Formula	Symmetry	Case	Functional	Remark	Result
BaSiO3	R-3m	+2.4% biaxial strain in the (11-20) plane	GGA-PBEsol	without LO-TO splitting	highest phonon wavenumber at q = 0 (without LO–TO splitting) 757 1/cm
W2SO5	P4mm	+1% biaxial strain in the (110) plane	HSE	without LO-TO splitting	highest phonon wavenumber at q = 0 (without LO–TO splitting) 1080 1/cm
TaPt	Pmma	uniaxial strain ∥ [001]: +2%	EAM (force field)	doubtful: it relaxed to a cell whose proportions differ from the given one's by over 8%; without LO-TO splitting	highest phonon wavenumber at q = 0 (without LO–TO splitting) 163 1/cm
SrNbNO2	P4mm	+3% shear strain between [100] and [001]	optB88-vdW	-	elastic strain energy 2.755 meV per atom; τ 2.107 GPa
lithium tetraselenophosphate (Li$_3$PSe$_4$)	P$\bar{4}$3m	keeping the Li$_3$PS$_4$ lattice	DD-r2SCANH	-	calculated E$_g$^dir 4.007 eV
In$_7$P$_2$As$_3$Sb$_2$	R3m	uniaxial strain ∥ [1$\bar{1}$00]: -2.25%	GGA-PBEsol	-	elastic strain energy 2.755 meV per atom; uniaxial normal stress (compression negative) -1.418 GPa
In2Ga3As5	Imm2	-	GGA-PBEsol	-	formation energy per atom -0.3 eV/atom
ReSSe	P$\bar{3}$m1	-	SCAN	-	density of states within about 0.2 eV of the Fermi energy 0.597 states/eV per atom
Mg2CdHgTe4	P3m1	+2% biaxial strain in the (0001) plane	HSE	-	V/N 35 A^3/atom
Ta$_5$Pt	C2/m	(100) in-plane biaxial strain of +1.5%	SevenNet-0 (machine-learned potential)	-	V/N 18 A^3/atom
ZnZrTa	Cmme	keeping the MgZrTa lattice	GGA-PBEsol	-	calculated electronic band gap 0.0 eV
NaTi$_2$BiO$_6$	R3	-	LDA	-	V/N 11 A^3/atom
K2Au2Se3S	Amm2	-	HSE	-	V/N 28 A^3/atom
B$_2$PAs	P$\bar{4}$m2	8 GPa	SOGGA11	doubtful	mean clamped-ion dielectric constant 9.977; directionally averaged long-wavelength refractive index 3.159
MoRu$_3$	I4/mmm	-	r²SCAN	-	electron-phonon resistivity at 300 K 14 μΩ·cm
TiMo$_2$AlN$_4$	P3m1	-	r²SCAN	-	V/N 12 A^3/atom